Calculated properties

[r²SCAN] Al2GaBAs4 (space group R3m), neutral As antisite on the Al site (site 2 of 2), 32-atom supercell (remark: doubtful): total spin moment per cell = 0.222 μB, highest spin moment of any atom = 0.052 μB
[r²SCAN+rVV10] In3NP2 (space group I-4m2), Fe substituting for In (next to 2 N and 2 P), 1 in 15: ΔE_sub = 0.90 eV
[DFT-LDA] SnLiAs(10-11) surface (space group R-3m), 10.8 Å thick (remark: doubtful: it includes the strain energy of another functional's geometry): surface formation energy = 0.52 J m-2
[GGA-PBEsol] Al2MgGeO6(100) surface (space group C2/c), 7.9 Å thick: surface formation energy = 0.41 J m-2
[rVV10] ZrTi3Se8 (space group R-3m), sheet, 2 layers: workfunction = 5.53 eV
[TM] Al6Pd4Ca (space group P-6m2), neutral native Al interstitial, 33-atom supercell: D(E) averaged from about 0.4 eV below to about 0.4 eV above E_F = 0.325 states/eV per atom
[BLYP] ZrTaW4 (space group P63mc) (remark: doubtful: it includes the strain energy of another functional's geometry): E_form = -0.03 eV/atom
[HSE] Ni4Pd3Co (space group C2/m), Fe incorporated on the Co sublattice, substitution level 1/4 (remark: doubtful: it includes the strain energy of another functional's geometry): ΔE_sub = -0.68 eV
[HSE] Fe9Se2S6 (space group I4/mmm) (remark: doubtful): highest spin moment of any atom = 3.117 μB
[SevenNet-l3i5 (machine-learned potential)] Pd2CeSi2(100) surface (space group I4/mmm), 4.1 Å thick: surface formation energy = 1.20 J m-2
[optB88-vdW] Al4GaIn3As8 (space group Pm), neutral In antisite on the Al site (site 2 of 4), 32-atom supercell, elemental reference states (remark: doubtful: it includes the strain energy of another functional's geometry): formation energy E_f = 0.99 eV
[HISS] Zn4Pd2Y(100) surface (space group P4_2/mnm), 7.3 Å thick (remark: doubtful: it includes the strain energy of another functional's geometry): surface formation energy = 1.51 J m-2
[PBE0] Ge6TeSe2S3 (space group P1) (remark: doubtful): calculated band-gap energy = 0.96 eV
[PET-OMat-S (machine-learned potential)] MoTa7 (space group P2/m), Nb incorporated on the Ta sublattice (site 2 of 4), substitution level 1/28: ΔE_sub = 0.04 eV
[HSE] half-Heusler PbPtHf(110) surface (space group F-43m), 4.5 Å thick: calculated E_g^dir = 0.477 eV
[GGA-PBEsol] GaBPSb (space group Cm), Se substituting for P (next to 1 B), 1 in 6: ΔE_sub = 0.94 eV
[mBEEF] PdNb2(100) surface (space group Fmmm), 9.0 Å thick (remark: doubtful: it includes the strain energy of another functional's geometry): surface formation energy = 2.30 J m-2
[GGA-PBEsol] InAg2Sr2(100) surface (space group P4/mbm), 8.1 Å thick (remark: doubtful: this method may have relaxed the cell to another structure than the given one): D(E) averaged from about 0.2 eV below to about 0.2 eV above E_F = 0.549 states/eV per atom
[r²SCAN+D3(BJ)] Sb6Se2Te7 (space group Cm): cell length a = 20.54 Å, lattice parameter b = 4.223 Å, c lattice constant = 14.10 Å
[MACE-MPA-0 (machine-learned potential)] C15 Co2La (space group Fd-3m): average volume per atom = 16.4 Å³/atom
[HSE] luzonite (Cu3AsS4), Al incorporated on the Cu sublattice (site 1 of 2), substitution level 1/12: D(E) averaged from about 0.4 eV below to about 0.4 eV above E_F = 0.107 states/eV per atom
[PET-OMat-S (machine-learned potential)] AuZr2Ge2 (space group P4/mbm): incompressibility = 125 GPa
[r²SCAN] tungsten (space group Im-3m), substitutional Re, substitution level 1/32: D(E) averaged from about 0.4 eV below to about 0.4 eV above E_F = 0.506 states/eV per atom
[PET-MAD-S 1.6 (machine-learned potential)] Sn3Pd2RuMg3 (space group P-62m), Ga incorporated on the Sn sublattice, substitution level 1/9: ΔE_sub = -0.05 eV